At the r2SCAN meta-GGA level, In8Au3Ba3 [Immm, no. 71] shows an electron occupation of the 5p subshell per indium atom of 2.3 and an In 5p-band center vs. EF (occupied states) of -2.81 eV. At the r²SCAN+U level, NpPbBa2O6 [C2/m, no. 12] shows an electron occupation of the 5p subshell per barium atom of 5.9, a band center ε_5p − E_VBM of occupied Ba states of -11.63 eV, an electron occupation of the 6s subshell per lead atom of 1.8, a band center ε_6s − E_VBM of occupied Pb states of -5.85 eV, an electron occupation of the 6p subshell per lead atom of 1.0 and a band center ε_6p − E_VBM of occupied Pb states of -3.46 eV. According to r2SCAN meta-GGA, AuPt2Te3 [P-3m1, no. 164] has an electron occupation of the 5d subshell per platinum atom of 9.0, a Pt 5d-band center vs. EF (occupied states) of -3.30 eV, an electron occupation of the 5d subshell per gold atom of 9.7, an Au 5d-band center vs. EF (occupied states) of -3.44 eV, an electron occupation of the 5s subshell per tellurium atom of 1.9 and a Te 5s-band center vs. EF (occupied states) of -11.53 eV. According to r2SCAN meta-GGA, PtPd6Ge2 [R-3m, no. 166] has an electron occupation of the 4p subshell per germanium atom of 2.7 and a Ge 4p-band center vs. EF (occupied states) of -4.43 eV. According to r²SCAN+U, Pu3LaK2O12 [C2/m, no. 12] has an electron occupation of the 6d subshell per plutonium atom of 1.5, a band center ε_6d − E_VBM of occupied Pu states of -3.90 eV, an electron occupation of the 5f subshell per plutonium atom of 4.7, a band center ε_5f − E_VBM of occupied Pu states of -2.31 eV, an electron occupation of the 2p subshell per oxygen atom of 4.5 and a band center ε_2p − E_VBM of occupied O states of -2.83 eV. At the r2SCAN meta-GGA level, Cu2WO5 [C2/m] shows an electron occupation of the 3d subshell per copper atom of 9.2, a band center ε_3d − E_VBM of occupied Cu states of -2.13 eV, an electron occupation of the 5d subshell per tungsten atom of 3.2, a band center ε_5d − E_VBM of occupied W states of -5.32 eV, an electron occupation of the 2p subshell per oxygen atom of 4.9 and a band center ε_2p − E_VBM of occupied O states of -3.94 eV. According to r2SCAN meta-GGA, IrCoMn2Ti2Ge2 [P-4m2, no. 115] has an electron occupation of the 5d subshell per iridium atom of 8.0, an Ir 5d-band center vs. EF (occupied states) of -4.16 eV, an electron occupation of the 4s subshell per germanium atom of 1.3, a Ge 4s-band center vs. EF (occupied states) of -10.51 eV, an electron occupation of the 4p subshell per germanium atom of 3.1 and a Ge 4p-band center vs. EF (occupied states) of -4.87 eV. At the r2SCAN meta-GGA level, PbTlIrH6 [P3m1, no. 156] shows an electron occupation of the 5d subshell per iridium atom of 8.0, a band center ε_5d − E_VBM of occupied Ir states of -2.10 eV, an electron occupation of the 6s subshell per thallium atom of 1.9, a band center ε_6s − E_VBM of occupied Tl states of -3.64 eV, an electron occupation of the 6p subshell per thallium atom of 0.9 and a band center ε_6p − E_VBM of occupied Tl states of -2.95 eV. At the r²SCAN+rVV10 level, C22H44N2O4 [P-1, no. 2] shows an electron occupation of the 2p subshell per carbon atom of 2.9, a band center ε_2p − E_VBM of occupied C states of -4.22 eV, an electron occupation of the 1s subshell per hydrogen atom of 0.7, a band center ε_1s − E_VBM of occupied H states of -4.50 eV, an electron occupation of the 2p subshell per oxygen atom of 4.5 and a band center ε_2p − E_VBM of occupied O states of -3.31 eV. At the r2SCAN meta-GGA level, ZnNa6Si2 [C2/m, no. 12] shows an electron occupation of the 3d subshell per zinc atom of 10, a band center ε_3d − E_VBM of occupied Zn states of -7.49 eV, an electron occupation of the 3p subshell per silicon atom of 4.1 and a band center ε_3p − E_VBM of occupied Si states of -1.50 eV. At the r2SCAN meta-GGA level, GaPdLaCa [Amm2, no. 38] shows an electron occupation of the 5d subshell per lanthanum atom of 2.2, a La 5d-band center vs. EF (occupied states) of -1.81 eV, an electron occupation of the 4f subshell per lanthanum atom of 0.2, a La 4f-band center vs. EF (occupied states) of -1.60 eV, an electron occupation of the 4d subshell per palladium atom of 9.3 and a Pd 4d-band center vs. EF (occupied states) of -3.28 eV. At the r²SCAN+rVV10 level, ZrLaSb [P4/nmm, no. 129] shows an electron occupation of the 5d subshell per lanthanum atom of 2.3, a La 5d-band center vs. EF (occupied states) of -1.92 eV, an electron occupation of the 4f subshell per lanthanum atom of 0.1, a La 4f-band center vs. EF (occupied states) of -1.63 eV, an electron occupation of the 4d subshell per zirconium atom of 3.1 and a Zr 4d-band center vs. EF (occupied states) of -1.38 eV. At the r²SCAN+U level, IrCuBa2O6 [I4/mmm, no. 139] shows an electron occupation of the 5p subshell per barium atom of 5.9, a band center ε_5p − E_VBM of occupied Ba states of -10.86 eV, an electron occupation of the 3d subshell per copper atom of 9.1, a band center ε_3d − E_VBM of occupied Cu states of -4.25 eV, an electron occupation of the 5d subshell per iridium atom of 6.1 and a band center ε_5d − E_VBM of occupied Ir states of -4.97 eV. At the r²SCAN+U level, NpMgRbBr6 [P-31c, no. 163] shows an electron occupation of the 4p subshell per rubidium atom of 6.0, a band center ε_4p − E_VBM of occupied Rb states of -10.39 eV, an electron occupation of the 6d subshell per neptunium atom of 1.7, an electron occupation of the 5f subshell per neptunium atom of 4.2, a band center ε_5f − E_VBM of occupied Np states of -0.33 eV and an electron occupation of the 4p subshell per bromine atom of 5.5. According to r2SCAN meta-GGA, CdTi2 [I4/mmm, no. 139] has an electron occupation of the 3d subshell per titanium atom of 3.0, a Ti 3d-band center vs. EF (occupied states) of -1.35 eV, an electron occupation of the 4d subshell per cadmium atom of 9.9 and a Cd 4d-band center vs. EF (occupied states) of -9.12 eV. At the r2SCAN meta-GGA level, Sc4PbC2Bi [P-6m2, no. 187] shows an electron occupation of the 3d subshell per scandium atom of 1.7, an electron occupation of the 6s subshell per lead atom of 1.6, a Pb 6s-band center vs. EF (occupied states) of -8.60 eV, an electron occupation of the 6p subshell per lead atom of 2.9, a Pb 6p-band center vs. EF (occupied states) of -2.23 eV and an electron occupation of the 2p subshell per carbon atom of 3.5.